Calculated properties

formula & symmetry & theory & result \\
\hline
BaCaP2 & P-6m2 & BEEF-vdW & Voigt–Reuss–Hill shear modulus 26.07 GPa; aggregate Young's modulus Y (VRH) 65.01 GPa; elastic stiffness constant C$_{11}$ 79.35 GPa; elastic stiffness constant C$_{12}$ 33.37 GPa; elastic stiffness constant C$_{13}$ 19.27 GPa; elastic stiffness constant C$_{33}$ 83.39 GPa \\
Y6NiPt3Ag6 & P-6 & SevenNet-0 (machine-learned potential) & Voigt–Reuss–Hill shear modulus 21.41 GPa; aggregate Young's modulus Y (VRH) 59.02 GPa; frequency of the highest optical mode at Γ in the computed cell 169.2 cm⁻¹; energy relative to the composition-weighted average of Y$_3$Pt$_2$Ag$_3$ and Y$_3$Ni$_2$Ag$_3$ in their P$\bar{6}$2m forms 0.901 meV/atom; Poisson's ratio (Voigt–Reuss–Hill average) 0.378; v$_L$ (polycrystal) 3.563 km s⁻¹ \\